Simulation summary

Within LDA, polar orthorhombic (Pca21) ZrO2 with Y on 6.25% of the cation sites and Ta on 6.25% of the cation sites ((001) film at +2% biaxial strain, one quasi-random Zr28Y2Ta2O64 cell, uniform polarization reversal with the polar and spacer layers swapping roles) (remark: not checked against measurements) is found to have a switching barrier of 23.6 meV per formula unit, an energy of the reversed state relative to the start, with the dopants left in place of -1.9 meV per formula unit and a spontaneous polarization (half the charge switched along c) of 49.7 μC/cm².
Within RPBE, Ta at the (20-21)[1-210] symmetric tilt grain boundary in hcp Ru (one solute atom per 0.72 nm²) (remark: only its sign in r2SCAN was checked against measurements) is found to have a Rice-Wang change in the work of separation per solute atom (negative if embrittling) (solute at its most stable site on either fracture surface) of 0.10 eV.
Within DD-r2SCAN + one-dimensional multiphonon theory with HSE06 coupling, a Re dopant on a Zr site (ReZr) in m-ZrO2 (N↑ − N↓ equivalent to 2 μB at q = +1 and 3 μB at q = 0) (remark: a lower electronic state was found; from an extrapolated curve; other routes probably dominate; near or past the s-wave limit, so it only shows fast capture; depends on where the coupling is taken; such values missed their lab check badly, and real capture can be far faster) is found to have a direct multiphonon capture cross-section at 300 K (electron capture at charge +1) of 1.2e-16 cm².
NbBe3 [R-3m] (r2SCAN structure) was studied in PBEsol + Boltzmann transport with a constant mean free path (remark: not checked against measurements), where its transverse orbital magnetoresistance Δρ/ρ (averaged over three axes, with field times mean free path at 100 T nm) equals 1.9 %, its transverse orbital magnetoresistance Δρ/ρ (averaged over three axes, with field times mean free path at 1000 T nm) equals 60 %, its longitudinal orbital magnetoresistance Δρ/ρ (averaged over three axes, with field times mean free path at 100 T nm) equals 1.1 % and its longitudinal orbital magnetoresistance Δρ/ρ (averaged over three axes, with field times mean free path at 1000 T nm) equals 27 %.
A surface Al atom (bonded to 6 Ni and 4 Al, and to C of the adsorbate; level with the adsorbate-free surface's top heavy atom) beside reacted ZnMe2 (split into CH3Zn (on Al and Ni) and CH3 (on Al and Ni)) on bare NiAl(110) (coverage 1.08 per nm²) was studied in PBEsol ΔSCF on r2SCAN+rVV10 geometries (remark: its lab check passed, but had no case like this; other products may be lower), where its core-level Al 2p3/2 binding-energy shift (relative to the substrate's own line) equals 0.29 eV.
Within DD-r2SCAN, an As dopant on an O site (AsO) in m-HfO2 (3-coordinate O site, mean O–Hf bond length 2.08 Å, spin-only moments 0 μB (charge +3) and 1 μB (charge +2), charge +3 in a higher-lying local minimum) (remark: it has rearranged away from the named sites; one charge is never the lowest (negative U); such values missed their lab check) is found to have a vertical emission energy if radiative (electron capture at charge +3) of 1.70 eV and a vertical photoionization energy (electron release from charge +2) of 5.12 eV.
Within r2SCAN+rVV10, a Mo atom (in C12H31MoN4; bonded to 4 N, and to O of the surface) of the adsorbed product of the step O-H* + Mo(NtBu)2(NMe2)2 → O-Mo(NtBu)(NHtBu)(NMe2)2* on hydroxylated α-cristobalite SiO2(101) (single silanols, 4.9 OH/nm²) (coverage = 0.61/nm2) (remark: the product may have lower forms) is found to have a shortest bond length Mo-N of 1.75 Å, a longest bond length Mo-N of 2.03 Å, a bond length Mo-O (to the surface) of 2.05 Å and a height above the adsorbate-free surface's top heavy atom of 2.2 Å.
An Al dopant on a Co site (AlCo) in B20 CoSi was studied in PBEsol (remark: not checked against measurements), where its lowest principal value of the elastic dipole (positive if it expands the crystal) equals 9.1 eV, its middle principal value of the elastic dipole (positive if it expands the crystal) equals 9.1 eV and its highest principal value of the elastic dipole (positive if it expands the crystal) equals 13.0 eV.